Formula	Space group	Case	Theory	Result
Eu2MnSi2O7	P-421m	151Eu Mössbauer spectrum	DFT (r2SCAN)	Eu Mössbauer isomer shift with respect to EuF₃ -14.3 mm/s; Mössbauer quadrupole coupling of europium -16.15 mm/s; zz component of the Eu electric-field-gradient tensor in its principal axis system -12.9 ×10²¹ V/m²; ηQ(Eu) 0.34
C24H38Si2	P-1	-	r2SCAN+rVV10	ΔE_hull 80 meV/atom; cohesive energy (E_coh) 4.56 eV/atom; crystallographic density Dx 1.19 g/cm^3
monoclinic Ni₄Co₅Cr₂	C2/m, no. 12	-	DFT (r2SCAN)	magnetic polarization J 1.02 T; spin polarization at the Fermi level -36 %
trigonal AlAgCs₂Cl₆	P3̄m1, no. 164	-	r2SCAN+rVV10	heat of formation -1.9 eV/atom
tetragonal In₂Mg₆Ac	P4/mmm, no. 123	-	DFT (r2SCAN)	maximum ρλ over the transport axes 19.0 ×10⁻¹⁶ Ω m²
trigonal Cs₃CmSb₂O₆	P3̄m1, no. 164	-	DFT (r2SCAN)	magnitude of the O quadrupole coupling constant 5.17 MHz; highest O NQR frequency 1.55 MHz
monoclinic Ag₂SbCl₈	C2/m, no. 12	-	r2SCAN+rVV10	N(EF) 0.15 per eV per atom
orthorhombic Ta₃NaN₅	Cmcm, no. 63	-	DFT (r2SCAN)	zz component of the Na electric-field-gradient tensor in its principal axis system 0.66 ×10²¹ V/m²; ηQ(Na) 0.59; magnitude of the Na quadrupole coupling constant 1.65 MHz; highest Na NQR frequency 0.872 MHz
Y2GeMoO8	I-4	-	DFT (r2SCAN)	electron effective mass m* 3.70 m₀
trigonal MnCaCs₂Br₆	P3̄m1, no. 164	-	r2SCAN with spin–orbit coupling	magnetocrystalline anisotropy coefficient 0.0044 MJ/m³; E_MCA 0.0094 meV per magnetic atom
tetragonal TiPd₂Ge	I4/mmm, no. 139	-	DFT (r2SCAN)	real part of the dielectric constant at a wavelength of 633 nm 6.7; ε2 at 633 nm 30
Cu2UO2(AsO4)2	C2/m	-	r2SCAN+U	shortest As–O bond length 1.66 Å; shortest U–O bond length 1.81 Å; shortest Cu–O bond length 1.97 Å
orthorhombic In₂BaGe₂	Pnma, no. 62	-	DFT (r2SCAN)	bare plasma frequency ωpl 1.15 eV; r.m.s. Fermi speed 4.18 ×10⁵ m/s; bulk resistivity × electron mean free path 170 ×10⁻¹⁶ Ω m²; smallest principal plasma frequency 0.87 eV; maximum plasma energy ħω_p 1.43 eV; figure of merit ρλ along the optimal transport axis 114 ×10⁻¹⁶ Ω m²
CuBr-IV	P4/nmm	-	r2SCAN with spin–orbit coupling	spin splitting of the valence band 0.00 meV; linear-in-k valence-band spin-splitting parameter 0.00 eV Å; conduction-band spin splitting 0.00 meV; spin-splitting parameter α of the conduction band 0.00 eV Å
hexagonal AlCo₃Zr₂	P6₃/mmc, no. 194	-	DFT (r2SCAN)	modulus of rigidity 52.0 GPa; E-modulus 138 GPa; Poisson's coefficient ν 0.33; crystallographic density Dx 7.37 g/cm^3; modulus of hydrostatic compression 134 GPa; universal elastic anisotropy index 2.0
rhombohedral CoCm₇Cl₁₂	R3̄, no. 148	-	r2SCAN+U+rVV10	calculated energy band gap 0.1 eV